Q: What does r2SCAN give for the (11-20) surface of ordered YTe0.5S0.5 in R3m, no. 160 (film thickness 9.9 Å)?
A: The surface energy σ is 1.03 J m⁻².

Task: estimate the HSE12 result for NiRh2Sc in P4/mmm, no. 123.
Answer: N(E) within ~0.4 eV of EF 0.617 states/eV per atom

Task: estimate the MACE-MPA-0 (machine-learned potential) result for a neutral Sb vacancy (site 3 of 3) in AgSn2Sb3 in Cc (36-atom cell, from the pure elements).
Answer: formation energy 0.32 eV

Q: What does PBEsol give for the (001) surface of Ga4AgCa in C2/m, no. 12 (film thickness 15.5 Å)?
A: The vacuum work function is 4.31 eV.

Q: What does evGW0@r²SCAN give for As substituting for N in RuCd2C6N6 in P-31m (5.56% As)?
A: The computed widest DOS gap near the Fermi level EF is 3.954 eV and the computed energy gap between occupied and unoccupied states is 3.954 eV.

Q: What does TPSS give for a neutral Al-on-Ni antisite in NiAl5 in I4/mcm (48-atom cell, Ni-rich) (remark: doubtful: it includes the strain energy of another functional's geometry)?
A: The formation energy is 3.05 eV.

Task: estimate the PET-OMAD-S (machine-learned potential) result for neutral interstitial platinum in SnPt6Ba2Ge in C2/m, no. 12 (supercell size: 30 atoms, reference: pure elements).
Answer: formation energy 0.35 eV

Q: What does PBEsol give for the (100) surface of Nb4N5 in I4/m, no. 87 (film thickness 6.8 Å)?
A: The surface energy σ is 2.03 J m⁻².

Q: What does r2SCAN give for the (100) surface of V5Mo2 in C2/m (9.0 Å film)?
A: The vacuum work function is 3.83 eV.

Task: estimate the PET-MAD-S 1.6+D3(BJ) (machine-learned potential) result for WMoS3Te in Cm.
Answer: formation energy -0.82 eV/atom

Task: estimate the r2SCAN result for the neutral nickel vacancy (site 2 of 2) in PtPbNi2O6 in R3, no. 146 (40-atom supercell).
Answer: N(E) within ~0.4 eV of EF 0.156 states/eV per atom, total magnetic moment per cell 0.029 μB and largest single-site spin moment (m_max) 1.615 μB

Task: estimate the WC result for Ge2PN3 in P21, no. 4 (remark: doubtful: it includes the strain energy of another functional's geometry).
Answer: formation energy 0.25 eV/atom

Q: What does PBEsol give for the (010) surface of In2IrLa in Cmcm, no. 63 (film thickness 5.1 Å)?
A: The surface energy σ is 1.02 J m⁻².

Q: What does PBEsol give for the neutral iridium vacancy (site 2 of 2) in Al16Ir7Ti6 in Fm-3m, no. 225 (supercell size: 29 atoms, reference: pure elements)?
A: The formation energy is 3.38 eV.

Task: estimate the HSE06 result for a neutral indium-on-aluminum antisite defect (next to 4 P) in Al3In3P2As4 in P3m1, no. 156 (48-atom supercell).
Answer: average outward relaxation of the first-neighbor shell around the defect 0.125 Å and largest atomic shift in the host crystal 0.140 Å

Q: What does r2SCAN give for lithium substituting for palladium in Ni3PdGeSi3 in R3, no. 146 (1-in-4 replacement)?
A: The a is 6.412 Å, the c lattice constant is 8.273 Å, the average distance from the dopant site to its 13 nearest neighbors is 2.618 Å and the per-atom volume change ΔV/V0 is -0.523 %.